CaO<sub>2</sub> (space group Cmcm, orthorhombic) by DFT (PBEsol) → calculated density 2.880 g/cm^3, mean nearest-neighbour (NN) spacing 1.777 Å, unit-cell parameter a 4.516 Å, lattice parameter b 8.113 Å, cell length c 4.538 Å, average Ca-site bond length (8 nearest neighbors) 2.379 Å [experiment: CaO2 (I4/mmm): density 3.23 g/cm³]